Simulation summary

Pd<sub>4</sub>SiGe<sub>3</sub> [No. 6], external pressure of 5 GPa; vdW-DF-cx; density of states within about 0.2 eV of the Fermi energy: 0.246 states/eV per atom
InAlO<sub>3</sub> [No. 12], ε_[001] = +4.5%, uniaxial; PBEsol; lattice parameter a: 12.66 angstrom; b-axis lattice constant: 3.153 angstrom; c: 6.191 angstrom; mass density: 5.240 g/cm3; average nearest-neighbor distance ⟨d<sub>NN</sub>⟩: 1.862 angstrom; minimum first-shell distance around Al: 1.779 angstrom
Zr<sub>3</sub>Nb<sub>2</sub>N<sub>5</sub> [No. 166]; SevenNet-0 (machine-learned potential) (remark: without LO-TO splitting); ω<sub>max</sub>(Γ): 536 cm⁻¹
Sr<sub>2</sub>HfTiO<sub>6</sub> [No. 38], ε_[100] = -1.2%, uniaxial; r²SCAN; largest Sr–ligand distance in the first coordination shell: 3.084 angstrom; mean strain normal to the load axis: 0.349 %
ZnO [R-3m], on the lattice of NiO; CHGNet 0.3.0 (machine-learned potential); Voigt–Reuss–Hill shear modulus: 83.78 GPa; Hill-averaged Young's modulus: 226.3 GPa; C<sub>11</sub>: 373.5 GPa; C<sub>12</sub>: 192.3 GPa; C<sub>44</sub>: 79.52 GPa; Poisson's ratio (Voigt–Reuss–Hill average): 0.351; vs experimental value: unstrained ZnO (P63mc): Young's modulus 123 GPa, Poisson's ratio 0.358 (single crystal); unstrained ZnO (zincite, P63mc): shear modulus 46.8 GPa (single crystal, 298 K)
Ga<sub>7</sub>Sb<sub>4</sub>As<sub>3</sub> [No. 160]; PET-OMAD-S (machine-learned potential); bulk modulus K: 53 GPa
Ga<sub>2</sub>PSb [No. 160]; PBEsol; volume per atom: 24.2 Å^3/atom
KLaZrTiO<sub>6</sub> [No. 82]; r²SCAN; lattice parameter a: 5.622 angstrom; c: 8.151 angstrom; mass density: 5.325 g/cm3; average nearest-neighbor distance ⟨d<sub>NN</sub>⟩: 2.109 angstrom; minimum first-shell distance around O: 1.971 angstrom; largest O–ligand distance in the first coordination shell: 2.093 angstrom